Mg2YSi2 [P4/mmm] | SCAN | electronic density of states near the Fermi level (within about 0.4 eV) 0.293 states/eV per atom